PET-OMat-S (machine-learned potential) predicts that TaIrSi [Pnma] has a formation energy of -0.81 eV/atom. PBE+D3(BJ) predicts that Bi2S [P-3m1] has a density of states within about 0.4 eV of the Fermi level of 0.368 states/eV per atom. PBE gives InAl3PSbAs2 [Amm2] a density of 4.017 g/cm³, a mean distance to the nearest neighbour of 2.519 Å, a lattice constant a of 4.164 Å, a lattice constant b of 8.389 Å, a lattice constant c of 11.79 Å and a mean distance from the In site to its 4 nearest neighbours of 2.666 Å. PBE predicts that MnP-type NiSi [Pnma] has a longest distance from Si to its first shell of neighbours of 2.668 Å. PET-OMAD-S (machine-learned potential) predicts that In2NP [R3m] has a volume of 20.1 Å³/atom. PET-OMat-S (machine-learned potential) gives chalcopyrite AgInSe2 [I-42d] (under biaxial strain of +1% in the (001) plane) a lowest optical phonon at the zone centre (negative if imaginary) of 30.29 cm⁻¹. PBE gives Mg4TeSe3 [R3m] a formation energy of -1.14 eV/atom. r2SCAN predicts that FeNiSi4 [P4/mmm] has a formation energy of -0.29 eV/atom. PBEsol predicts that a 2D slab of ZrMo2O8 (ΔL/L0 = +3.2% along the in-plane direction orthogonal to a shortest lattice vector, other dimensions clamped) (remark: doubtful) has a hole mass (harmonic mean over directions) of 6.032 m_e. PET-OMat-S+D3(BJ) (machine-learned potential) predicts that RuO4 [C2/c] (pressure: 6 GPa) has a volume of 12.7 Å³/atom. Experimentally, SiC (F-43m) has a band gap of 2.23 eV (3C). LDA predicts that 3C-SiC [F-43m] has a calculated band gap of 1.32 eV. PET-OMat-S (machine-learned potential) predicts that Zn2InGaO5 [P63/mmc] has a volume of 12.3 Å³/atom. PBEsol predicts that Ta5CN4 [R-3m] (at 3 GPa) has a density of states within about 0.2 eV of the Fermi level of 0.371 states/eV per atom. r2SCAN+rVV10 predicts that Zr2VCN2 [P3m1] has a density of states within about 0.2 eV of the Fermi level of 0.395 states/eV per atom. PET-MAD-S 1.6 (machine-learned potential) gives Ga2AlNAs2 [I-4m2] a shear modulus (Hill average) of 51.82 GPa, a Young's modulus (Hill average) of 130.7 GPa, an elastic constant C11 of 170.8 GPa, an elastic constant C12 of 39.06 GPa, an elastic constant C13 of 65.14 GPa and an elastic constant C33 of 141.4 GPa. PBE+D3(BJ) gives MgSn5O6 [P4mm] a lattice constant a of 3.864 Å, a lattice constant c of 13.93 Å, a density of 5.699 g/cm³ and a mean distance to the nearest neighbour of 2.177 Å.